Computed values

| compound | space group | system | functional | remark | electron effective mass m* [m_e] |
|---|---|---|---|---|---|
| Tl2HgSe2 | Pbam | - | r2SCAN | - | 0.31 |
| Li2HPS4 | P1 | - | SG4 | doubtful | 1.32 |
| rhombohedral CdPbO$_3$ | #148 | - | mBEEF | - | 0.12 |
| Hf2ZrSnS8 | Pm | sheet, 1 layer | r2SCAN+D3(BJ) | - | 0.35 |
| Cu2ZnCdGa2S6 | P1 | - | r2SCAN+D4 | - | 0.17 |
| orthorhombic CaSn$_2$S$_5$ | #59 | atomically thin sheet, 2 layers | HSE06+D3(BJ) | - | 0.29 |
| Y2ScH3I6 | Cm | - | r2SCAN+D3(BJ) | doubtful | 1.73 |
| AlGa3Ge2O10 | Cm | - | PBEsol | - | 0.29 |
| orthorhombic Cs$_2$AgAuCl$_4$F$_2$ | #69 | - | AM05 | - | 0.93 |
| SrBi2HfS6 | R3 | - | PBEsol | doubtful | 0.77 |
| monoclinic HfZr$_2$TiS$_8$ | #6 | atomically thin sheet, 2 layers | rVV10 | - | 0.62 |
| monoclinic MgAgInS$_3$ | #8 | - | r2SCAN | - | 0.21 |
| triclinic NbSe$_2$IBr | #2 | atomically thin sheet, 2 layers | r2SCAN+D3(BJ) | - | 1.11 |
| monoclinic CdAt$_2$ | #12 | - | r2SCAN | - | 0.14 |
| monoclinic Li$_2$BaSiSTe$_2$Se | #8 | - | PBEsol | - | 0.37 |
| monoclinic Fr$_2$NaAgS$_2$ | #12 | - | TASK | - | 0.44 |